[LDA on r²SCAN+rVV10 geometries] (0001)-oriented wurtzite AlN between short-circuited (110)-oriented TiC electrodes, film: 8 cation layers, single domain, electrodes: rock-salt TiC strained to film (remark: the same calculation in r2SCAN+rVV10 missed its lab check; an electrode reconstructed; an interface reacted; includes any change in the interface's bonding): change in the electron barrier on polarization switching (pointing away from the electrode minus toward it) = 0.41 eV
[PBEsol with a finer k-mesh on r²SCAN+rVV10 geometries] polar Pca2_1 ZrO2(001) slab between the Ta faces of two TaN(111) electrodes shorted together, tFE = 8 cation layers, B1-TaN strained to the FE lattice, abrupt monodomain model, P vs. cubic fluorite (remark: the same calculation in r2SCAN+rVV10 missed its lab check; an electrode reconstructed; includes any change in the interface's bonding): change in the electron barrier on polarization switching (pointing away from the electrode minus toward it) = -0.70 eV
[r²SCAN+rVV10] shorted MIM capacitor with a wurtzite Zn0.67Mg0.33O(0001) dielectric and W(110) electrodes, 8 ML (cation planes), zigzag-chain ordering of the minority cation, bcc W coherently strained to the film, one domain (remark: this method missed its lab check; the electrode is strained by up to 5.7%; an interface reacted; carriers spilled into the film in r2SCAN+rVV10, so barriers and fields reflect a pinned band edge, not the interface; includes any change in the interface's bonding): change in the electron barrier on polarization switching (pointing away from the electrode minus toward it) = -0.70 eV, effective screening length = -0.036 Å
[RPBE on r²SCAN+rVV10 geometries] shorted MIM capacitor with a wurtzite AlN(0001) dielectric and Pt(111) electrodes, 8 cation planes thick, fcc Pt strained to fit the film, single domain, with 1/3 F added for each outermost cation at its top interface, at the bottom electrode (remark: the same calculation in r2SCAN+rVV10 missed its lab check; an electrode reconstructed; an interface reacted; includes any change in the interface's bonding): change in the electron barrier on polarization switching (pointing away from the electrode minus toward it) = -0.08 eV
[LDA on r²SCAN+rVV10 geometries] NiSi2/Ga0.67Sc0.33N/NiSi2 stack in short circuit ((0001)-oriented wurtzite film, Si-terminated (111) electrodes), film 8 cation layers thick, zigzag-chain ordering of the rarer cation, CaF2-type NiSi2 coherently strained to the film, abrupt monodomain model (remark: the same calculation in r2SCAN+rVV10 missed its lab check; includes any change in the interface's bonding): change in the electron barrier on polarization switching (pointing away from the electrode minus toward it) = 0.08 eV
[LDA on r²SCAN+rVV10 geometries] polar Pca2_1 Hf0.5Zr0.5O2(001) slab between the Ti faces of two TiN(111) electrodes shorted together, 8 cation planes thick, ordered alloy, rock-salt TiN strained to fit the film, single domain, polarization counted from cubic fluorite, with Al in place of all the outermost cations and 1/2 O removed for each outermost cation at its top interface, at the top electrode (remark: the same calculation in r2SCAN+rVV10 missed its lab check; an interface reacted; includes any change in the interface's bonding): change in the electron barrier on polarization switching (pointing away from the electrode minus toward it) = 0.88 eV
[RPBE on r²SCAN+rVV10 geometries] polar Pca2_1 HfO2(001) slab between the Ti faces of two TiN(111) electrodes shorted together, 8 cation planes thick, rock-salt TiN strained to fit the film, abrupt single-domain model, polarization counted from cubic fluorite, with 1/2 F added for each outermost cation at its top interface, at the bottom electrode (remark: the same calculation in r2SCAN+rVV10 missed its lab check; includes any change in the interface's bonding): change in the electron barrier on polarization switching (pointing away from the electrode minus toward it) = -0.20 eV
[r²SCAN+rVV10] a shorted capacitor of polar (Pca21) ZrO2 (001) between Mo(110) electrodes, 8 cation planes thick, bcc Mo strained to fit the film, abrupt single-domain model, polarization counted from cubic fluorite, with 1/2 O removed for each outermost cation at its top interface, at the top electrode (remark: this method missed its lab check; includes any change in the interface's bonding): change in the electron barrier on polarization switching (pointing away from the electrode minus toward it) = 0.30 eV, effective screening length = 0.026 Å
[r²SCAN+rVV10] MFM capacitor at V = 0 (film: Pca21 Hf0.5Zr0.5O2 (001), both electrodes: W (110)), 8 cation planes thick, ordered alloy, bcc W strained to fit the film, abrupt single-domain model, polarization counted from cubic fluorite, with 1/6 O removed for each outermost cation at its top interface, at the bottom electrode (remark: this method missed its lab check; includes any change in the interface's bonding): change in the electron barrier on polarization switching (pointing away from the electrode minus toward it) = -0.49 eV, effective screening length = -0.037 Å
[LDA on r²SCAN+rVV10 geometries] MFM capacitor at 0 V (ferroelectric: Pca21 Hf0.5Zr0.5O2 (001), both electrodes: Si-terminated CoSi2 (001)), 8 cation planes thick, ordered alloy, fluorite-type CoSi2 strained to fit the film, abrupt single-domain model, polarization counted from cubic fluorite, with 1/2 O removed and 1/2 N added for each outermost cation at its top interface, at the top electrode (remark: the same calculation in r2SCAN+rVV10 missed its lab check; the electrode is strained by up to 5.1%; includes any change in the interface's bonding): change in the electron barrier on polarization switching (pointing away from the electrode minus toward it) = -0.49 eV
[PBEsol with a finer k-mesh on r²SCAN+rVV10 geometries] MFM capacitor at V = 0 (film: Pca21 Hf0.5Zr0.5O2 (001), both electrodes: Ag (110)), 8 cation layers, ordered cation arrangement, fcc silver pseudomorphic to the film, single ferroelectric domain, abrupt junctions, P relative to centrosymmetric cubic fluorite (remark: the same calculation in r2SCAN+rVV10 missed its lab check; the electrode is strained by up to 6.8%; an electrode reconstructed; includes any change in the interface's bonding): change in the electron barrier on polarization switching (pointing away from the electrode minus toward it) = 0.48 eV
[r²SCAN+rVV10] MFM capacitor at V = 0 (film: Pca21 Hf0.5Zr0.5O2 (111), both electrodes: Ru (0001)), 6 cation planes thick, ordered alloy, hcp Ru strained to fit the film, abrupt single-domain model, polarization counted from cubic fluorite, with Sn in place of all the outermost cations at its top interface, at the top electrode (remark: this method missed its lab check; includes any change in the interface's bonding): change in the electron barrier on polarization switching (pointing away from the electrode minus toward it) = 0.36 eV, effective screening length = 0.053 Å